Calculated properties

## reaction Ir(CH2CHCH2)(CO)3* + H* → Ir(CO)3* + CH3CHCH2* on Ir(211) precovered with 5.5 H per nm², 1.82 nm² surface supercell
RPBE//rev-vdW-DF2 results
remark: an adsorbed state may be short-lived; it may split as it lands; only an estimate, as no saddle converged
barrier height from the separately adsorbed reactants: 0.67 eV

## a-In-Ga-O (cation ratio In:Ga = 1:5), O atom (bonded to 1 In and 2 Ga at 1.89 to 2.17 Å), non-defective cell, melt-quench realization 4
HSE06 on r²SCAN geometries results
remark: such values missed their lab check; a learned potential made the glass
C_Q (e²qQ/h) of ¹⁷O: 4.04 MHz

## Cu (Fm-3m), ordered alloy with Ru on 1 of 16 Cu sites, neutral Cu15Ru cell of symmetry Im-3m, in tension along [110], other stresses relaxed
DFT-PBEsol results
true stress at 8.1% tensile strain: 5.43 GPa
true stress at 8.8% tensile strain: 5.22 GPa
true stress at 10% tensile strain: 4.39 GPa

## bare Al(111) substrate, ordered monolayer of the phosphonic acid C4H11O3P (R-PO(OH)2 → RPO3* + H2, R = butyl), 4.84 molecules/nm², 1 per cell
r²SCAN+rVV10 on rev-vdW-DF2 geometries results
remark: this kind of calculation missed its lab check; such changes were mostly too negative; a thicker slab binds a little more weakly; the molecules pull a cation off the surface, and may etch it
coating-induced work function change: -1.92 eV

## vitreous Al2SiO5, one Kr atom, at one cell's bottleneck, in a ring of 5 Al, 1 Si and 6 O atoms, centred 1.09 Å from the nearest atom of the undisturbed glass, closest contact Kr to Al 2.42 Å
r²SCAN on r²SCAN+rVV10 geometries results
remark: not checked against measurements; a learned potential made the glass; bonds of the glass change; counted from a lower form of the glass
activation energy for diffusion, from the most stable site to the top of the easiest path through the glass: 4.11 eV

## amorphous phase of In-Ga-Zn-O with 3:1:1 cation stoichiometry, Zn atom (bonded to 5 O; 3.29 Å from the defect) at an O vacancy with one H 2.2 Å away (charge -1; as H on metal; the missing O was bonded to 2 In and 1 Zn; the metals nearest to the vacant site are In at 1.6 Å, Zn at 1.7 Å, In at 2.4 Å, Ga at 3.3 Å and In at 3.5 Å)
DFT-r2SCAN results
remark: such values missed their lab check; a learned potential made the glass; it may ionize in a larger cell; metals trap two of the electrons, and in HSE06 such forms are almost never as stable as charge +1
C_Q(⁶⁷Zn): 18.6 MHz
quadrupolar asymmetry: 0.42

## zinc blende boron nitride, substitutional Si on the B site paired with substitutional C on the N site, charge +1, spin 1/2, about C3v symmetry, nucleus: N with 4 B at 1.56 Å, 4.24 Å from the atom with the most spin, mean of 3 alike
DFT-HSE06 results
remark: probably depends on the cell's size
p-orbital spin population in the atom's PAW sphere: 0.013 electrons

## rearranged form of bare monoclinic HfO2(001), then modified (O replaced by S: 8.5 per nm²), recoil ejection of HfS from the surface, kick along the outward normal to the group HfS as a whole with ligands that it shared with its neighbours, which has 2 Hf-O, 3 Hf-S and 1 S-Hf bonds to the surface and whose Hf lies 1.38 Å below the highest atom, 1.06 nm² cell at 0 K
r²SCAN molecular dynamics results
remark: not checked against measurements
estimated residual outward kinetic energy of HfS2 after escape, for a recoil energy of 15.58 eV: 0.56 eV
estimated residual outward kinetic energy of HfS2 after escape, for a recoil energy of 20.9 eV: 5.93 eV

## gaseous TiCp(OH)2, name: (cyclopentadienyl)dihydroxotitanium
binary-encounter-Bethe (BEB) theory on G0W0 levels//ωB97X-D3(BJ) results
remark: not checked against measurements
total electron-impact ionization cross section at 50 eV: 18.7 Å²
total electron-impact ionization cross section at 70 eV: 20.0 Å²
total electron-impact ionization cross section at 100 eV: 19.7 Å²
total electron-impact ionization cross section at 200 eV: 16.0 Å²
total electron-impact ionization cross section at 500 eV: 9.59 Å²
total electron-impact ionization cross section at 1000 eV: 5.87 Å²

## amorphous Ta2O5 with a surface OH density of 4.7 nm⁻², surface O atom (bonded to 2 Ta, and to Al of the adsorbate; 1.7 Å below the adsorbate-free surface's top heavy atom) beside the adsorbed product of the step O-H* + AlMe2(OiPr) → O-AlMe(OiPr)* + CH4, adsorbate coverage of 0.79 per nm²
PBEsol ΔSCF on r²SCAN+rVV10 geometries results
remark: its lab check passed, but had no case like this; one small patch, and a learned potential made the glass; the surface is metastable, as it has a lower form; the product may have lower forms
O 1s binding energy (referenced to the vacuum level of the adsorbate-free surface, calibrated to one measured line): 535.45 eV
O 1s relative binding energy (substrate line set to zero): 0.11 eV

## β-Si3N4(0001) with a mixed termination of 6.0 NH2 nm⁻² and 6.0 NH nm⁻², etch step (*N)SnF3 + HF(g) → *NH + SnF4(g) (HF breaking the last Sn-N back bond; once the site has reacted with 2 HF; Sn in place of the reacting Si atom; the site also has a dative bond to *NH; the site also has a dative bond to *NH2), 1.50 nm² supercell
transition-state theory on rev-vdW-DF2//r²SCAN+rVV10 results
remark: r2SCAN+rVV10 missed its lab check on barriers; the products lie above the transition state
log10 of the elementary-step rate constant in s⁻¹ from the adsorbed state at T = 25 °C: -8.8
log10 of the elementary-step rate constant in s⁻¹ from the adsorbed state at T = 250 °C: 0.4
log10 of the elementary-step rate constant in s⁻¹ from the adsorbed state at T = 600 °C: 5.3

## rutile tin dioxide, Pt interstitial, in the energetically most favorable arrangement on its migration route
DFT-PBEsol results
remark: not checked against measurements
relaxation volume for q = +2, EF at the VBM: 15.1 Å3
relaxation volume of the defect with charge +2, electron chemical potential at the CBM: 32.3 Å3

## Mo(110) with adsorbed Mo(CH2CHCHCH2)2(CH2CHCHCH)
rev-vdW-DF2 results
maximum Mo–H bond distance in the adsorbate: 2.06 angstrom

## aluminum nitride (P6_3mc), ordered alloy with bismuth at a site fraction x = 1/8 on the nitrogen sublattice, wurtzite phase, neutral Al8N7Bi cell with P3m1 symmetry, under uniaxial tensile stress in the [0001] direction
DFT-r2SCAN results
transverse strain along [2-1-10] at 1% tensile strain: -0.2 %
transverse strain along [2-1-10] at 2.5% tensile strain: -0.5 %
transverse strain along [2-1-10] at 5% tensile strain: -0.9 %
transverse strain along [2-1-10] at 7.5% tensile strain: -1.2 %
transverse strain along [2-1-10] at 8.8% tensile strain: -1.4 %
transverse strain along [2-1-10] at 9.4% tensile strain: -1.5 %

## wurtzite BeO (P63mc), interstitial H next to interstitial H, charge 0, C3v symmetry
DFT-r2SCAN results
d(H–H) at the defect: 0.703 angstrom
total magnetic moment (spin contribution): 0 Bohr magnetons

## β-gallium oxide (C2/m), O monovacancy paired with substitutional Be on the Ga site, charge 0, spin 1/2, on the Ga site with 4 O at a mean 1.84 Å and the O site with 3 Ga at a mean 1.91 Å, about Cs symmetry, nucleus: Ga with 4 O at 1.83 to 1.88 Å, 3.42 Å from the atom with the most spin
DFT-HSE06 results
remark: this charge is never the stable one; the isotropic part lacks core polarization
isotropic hf interaction constant a of ⁶⁹Ga: 146 MHz
⁶⁹Ga anisotropic hyperfine parameter b (A∥ = a + 2b): 4.35 MHz

## zinc blende Si0.5Ge0.5, substitutional Co on the Si site, ordered alloy, q = 0, S = 1/2, approximately C_3v symmetry
PBEsol on HSE06 geometries results
remark: another electronic state than HSE06's; may be spin-contaminated
total spin population on the Co atoms: 0.82 electrons
total spin population on the Ge atoms: 0.10 electrons
total spin population on the Si atoms: 0.08 electrons

## a-In-Ga-O (cation ratio In:Ga = 1:1), O atom (bonded to 3 In and 1 Ga; 3.07 Å from the defect) at an O vacancy (charge +2; the missing O was bonded to 1 In and 2 Ga; nearest metals Ga at 1.9 Å, Ga at 2.1 Å, In at 2.4 Å, In at 3.4 Å and In at 3.6 Å)
HSE06 on r²SCAN geometries results
remark: such values missed their lab check; a learned potential made the glass; the sign means little, as η is near 1
C_Q (e²qQ/h) of ¹⁷O: 2.68 MHz

## diffusion of the Mo self-interstitial along the coincidence interface of tetragonal MoSi2(110) with Ru(0001), matched at 7:19 surface cells, rotated by 4.2°, Ru strained by 1.6% and 1.3%
DFT-PBEsol results
remark: the same calculation in r2SCAN missed its lab check; an idealized interface; metastable, as the host can rebuild around the defect; the defect's lowest form includes an antisite, and might come apart
segregation energy of the defect from the MoSi2 lattice interior (negative = trapped at the boundary): -3.52 eV

## niobium nitride (Fm-3m), constant hydrostatic P = 8 GPa, tension ∥ [111], other σij relaxed, σ and ε referenced to the state under P alone
DFT-r2SCAN results
remark: in r2SCAN the structure is unstable, or nearly so, even before it's strained
relative change in volume ΔV/V0 under 40% tensile strain: 15.9 %
relative change in volume ΔV/V0 under 42.5% tensile strain: 17.6 %
relative change in volume ΔV/V0 under 45% tensile strain: 19.4 %
relative change in volume ΔV/V0 under 47.5% tensile strain: 21.0 %
relative change in volume ΔV/V0 under 50% tensile strain: 22.5 %
relative change in volume ΔV/V0 under 52.5% tensile strain: 24.2 %

## interstitial Bi in amorphous Ta40W35Si25, largest-void insertion with ionic relaxation, mean of the per-site values
DFT-r2SCAN results
remark: a learned potential made the glass
electrons lost by Bi at the lowest-barrier hop's transition state (Bader analysis): -0.36 e
Bader volume of Bi at the saddle point of the lowest-barrier hop: 22.2 Å3
magnetic moment of Bi at the saddle point of the lowest-barrier hop: 0 Bohr magnetons
nearest-neighbor distance of Bi at the saddle point of the lowest-barrier hop: 2.69 angstrom

## dicobalt silicide (Pnma), random vacancies on the Si sublattice, 36% of Si sites or 12.0 defects per 100 total sites, initial magnetic moments parallel
DFT-PBEsol results
remark: any ferromagnetism of this host is weak, and may not be real; the lattice partly rebuilt itself on relaxing; a cell changed shape, which a film might not allow; not fully relaxed
average magnitude of the atomic magnetic moments: 0.74 Bohr magnetons
maximum absolute atomic magnetic moment: 1.76 Bohr magnetons

## bilayer of GaSe-type GaInSe2 (Se-Ga-In-Se from the bottom) in AbbA AbbA stacking, anion positions in capital letters, lowest atomic plane first
optB86b-vdW results
remark: not checked against measurements; sensitive to the choice of valence shells
total energy relative to the AbbA BccB-stacked bilayer: 81.98 meV per unit cell
vertical distance between the nearest atomic planes of adjacent layers: 3.801 angstrom

## clean (0001) facet of α-Al2O3, ligand transfer O* + BF3 → O-BF2* + F*, which hands F to a top Al atom (originally bonded to 3 O), surface unit cell of 1.37 nm²
r²SCAN+rVV10 results
remark: not checked against measurements; other bonds change too
transition-state energy relative to the final state, ETS − EFS: 0.82 eV